## Mo3Co2NiSi3 (P3m1)
LAK results
electronic DOS in a window of about ±0.2 eV centered on the Fermi energy: 0.487 states/eV per atom

## Al6Ag2NiCo (No. 38)
DFT-r2SCAN results
electronic DOS in a window of about ±0.2 eV centered on the Fermi energy: 0.234 states/eV per atom

## NiNbSi3 (No. 65), under uniaxial strain of -0.8% in the [001] direction
DFT-HSE06 results
electronic DOS in a window of about ±0.2 eV centered on the Fermi energy: 0.408 states/eV per atom
E_strain: 0.652 meV atom⁻¹
uniaxial tensile stress (negative in compression): -1.729 GPa

## Pt2Si3 (P63/mmc), at 4 GPa
DFT-HSE06 results
electronic DOS in a window of about ±0.2 eV centered on the Fermi energy: 0.201 states/eV per atom

## GaAuNb (No. 194)
HISS results
electronic DOS in a window of about ±0.2 eV centered on the Fermi energy: 0.383 states/eV per atom

## alpha-AuTi, under uniaxial strain of +1.6% in the [001] direction
DFT (LDA) results
electronic DOS in a window of about ±0.2 eV centered on the Fermi energy: 0.494 states/eV per atom
⟨vF⟩: 4.152 10⁵ m/s
E_strain: 1.328 meV atom⁻¹
uniaxial tensile stress (negative in compression): 1.807 GPa

## AgZnTe2 (I-42d), +3% uniaxial strain along [110]
DFT-HSE06 results
electronic DOS in a window of about ±0.2 eV centered on the Fermi energy: 0.560 states/eV per atom

## Pd2Co (No. 71)
PBEsol+SOC results
electronic DOS in a window of about ±0.2 eV centered on the Fermi energy: 0.976 states/eV per atom
highest spin magnetic moment among all atomic sites: 2.009 μ_B
magnitude of the largest atomic orbital magnetic moment: 0.097 μ_B

## Au5Ta3 (No. 123)
DFT-PBEsol results
electronic DOS in a window of about ±0.2 eV centered on the Fermi energy: 0.755 states/eV per atom

## AlGa2Fe5 (No. 139), ferromagnetic configuration
DFT-r2SCAN results
remark: doubtful: it relaxed to a cell whose proportions differ from the given one's by over 8%
electronic DOS in a window of about ±0.2 eV centered on the Fermi energy: 0.537 states/eV per atom
spin polarization near the Fermi level: -36.29 %
highest spin magnetic moment among all atomic sites: 2.720 μ_B

## InSc2YN (No. 123), ε_biax = -1.5% in the (100) plane
DFT (LDA) results
electronic DOS in a window of about ±0.2 eV centered on the Fermi energy: 0.459 states/eV per atom

## FeBr4 (No. 121)
rVV10 results
electronic DOS in a window of about ±0.2 eV centered on the Fermi energy: 0.835 states/eV per atom
spin polarization near the Fermi level: 99.64 %
highest spin magnetic moment among all atomic sites: 3.202 μ_B